Simulation summary

hybrid DFT (HSE06) gives the (110) surface plane of MnCo2Ga8 [Cmmm] (19.2 Å film) (remark: doubtful: it includes the strain energy of another functional's geometry) a specific surface energy of 1.10 J/m².
HSEsol gives the (110) surface plane of Fe5WSi4 [P4/mmm] (7.7 Å film) (remark: doubtful: it includes the strain energy of another functional's geometry) a specific surface energy of 3.03 J/m².
r²SCAN+SOC predicts that the (10-10) surface plane of Ba2LaAg6 [P6/mmm] (21.6 Å film) (remark: doubtful: it includes the strain energy of another functional's geometry) has a specific surface energy of 0.70 J/m².
SevenNet-0 (machine-learned potential) predicts that the (110) surface plane of Ni5Cu [P4/mmm] (5.2 Å film) has a specific surface energy of 1.78 J/m².
HISS gives the (11-20) surface of YAgSe2 [P-3m1] (16.1 Å film) (remark: doubtful: it includes the strain energy of another functional's geometry) a specific surface energy of 0.65 J/m².
DFT (r2SCAN) gives the (10-10) surface plane of Ni5Al [P-62m] (11.2 Å film) a specific surface energy of 2.53 J/m².
MACE-MPA-0 (machine-learned potential) gives the (010) surface plane of V5Ge [Cmmm] (18.4 Å film) a specific surface energy of 2.83 J/m².
BEEF-vdW predicts that the (100) surface of Pd7CuP2 [I4/mmm] (5.8 Å film) (remark: doubtful: it includes the strain energy of another functional's geometry) has a specific surface energy of 1.12 J/m².
EAM (force field) predicts that the (100) surface plane of TaCoNi [I4mm] (4.7 Å film) has a specific surface energy of 2.22 J/m².
HISS gives the (100) surface plane of Cs3Rb2I5 [C2/m] (22.9 Å film) (remark: doubtful: it includes the strain energy of another functional's geometry) a specific surface energy of 0.21 J/m².
DFT (LDA) gives the (001) surface plane of LiBaGaP2 [C2/m] (8.3 Å film) (remark: doubtful: it includes the strain energy of another functional's geometry) a specific surface energy of 0.59 J/m².
HISS predicts that the (010) surface plane of Ca2PdCuAl4 [Amm2] (10.4 Å film) (remark: doubtful: it includes the strain energy of another functional's geometry) has a specific surface energy of 1.29 J/m².
DFT (r2SCAN) predicts that the (11-20) surface plane of GdCuO2 [R-3m] (5.4 Å film) has a specific surface energy of 1.10 J/m².
DFT-PBEsol gives the (100) surface plane of In5PAs2Sb2 [I-4m2] (8.8 Å film) a specific surface energy of 0.48 J/m².
r²SCAN+D3(BJ) predicts that the (111) surface plane of L12 VRh3 (4.3 Å film) has a specific surface energy of 2.84 J/m².
PET-OMat-S (machine-learned potential) gives the (11-20) surface of BaRh2Zn [R3m] (6.6 Å film) a specific surface energy of 1.00 J/m².
DFT-PBEsol gives the (010) surface of La2OS2 [Cmc21] (7.6 Å film) a specific surface energy of 0.84 J/m².
PET-OMat-S (machine-learned potential) gives the (100) surface plane of VCr8 [I4/mmm] (8.5 Å film) a specific surface energy of 3.45 J/m².
vdW-DF2 gives the (100) surface plane of La4Cu2O [I4/mmm] (12.3 Å film) (remark: doubtful: it includes the strain energy of another functional's geometry) a specific surface energy of 0.76 J/m².
DFT-PBEsol gives the (11-20) surface of ScSb [P63/mmc] (4.1 Å film) a specific surface energy of 0.89 J/m².
hybrid DFT (HSE06) gives the (100) surface plane of SrAgIn2Sn [I4mm] (4.6 Å film) (remark: doubtful: it includes the strain energy of another functional's geometry) a specific surface energy of 0.65 J/m².
HISS gives the (100) surface plane of LaCu2GaGe [P4/nmm] (6.3 Å film) (remark: doubtful: it includes the strain energy of another functional's geometry) a specific surface energy of 1.39 J/m².
hybrid DFT (HSE06) predicts that the (110) surface of HfTi2V2N5 [I4/mmm] (6.3 Å film) (remark: doubtful: it includes the strain energy of another functional's geometry) has a specific surface energy of 1.21 J/m².
DFT (r2SCAN) predicts that the (100) surface plane of Au8Ga3Sn2 [C2/m] (20.0 Å film) has a specific surface energy of 0.73 J/m².
r²SCAN+SOC predicts that the (001) surface of Au2Pd3Sn2 [C2/m] (6.5 Å film) has a specific surface energy of 0.93 J/m².
DFT-PBEsol predicts that the (10-10) surface of Mg2Sc3Pd4 [P-3m1] (7.9 Å film) has a specific surface energy of 1.41 J/m².
SevenNet-0 (machine-learned potential) gives the (100) surface plane of RbIO2F2 [Pca21] (8.4 Å film) a specific surface energy of 0.17 J/m².
PET-OMat-S (machine-learned potential) predicts that the (11-20) surface plane of TiMoC [R3m] (9.1 Å film) has a specific surface energy of 3.03 J/m².
DFT (r2SCAN) gives the (10-10) surface plane of PdNiF6 [R-3] (5.7 Å film) a specific surface energy of 1.16 J/m².
PET-OMAD-S (machine-learned potential) gives the (111) surface of Sr [Im-3m] (5.4 Å film) a specific surface energy of 0.38 J/m².
PET-OMat-S (machine-learned potential) gives the (001) surface of Zr2AuC [Cmcm] (9.3 Å film) a specific surface energy of 1.54 J/m².
DFT-PBEsol predicts that the (10-10) surface plane of PdAuIn2 [P-3m1] (14.5 Å film) has a specific surface energy of 0.81 J/m².